wurtzite AlN (P63mc), Be on Al's site next to Zn on Al's site, charge -1, spin 1/2, about Cs symmetry, nucleus: Al with 4 N at 1.87 to 1.90 Å, 1.9 Å from the atom with the most spin, mean of 2 alike | PBEsol on HSE06 geometries | quadrupole coupling constant CQ(²⁷Al): 3.61 MHz | integrated spin magnetization in the atom's Voronoi volume: 0.001 electrons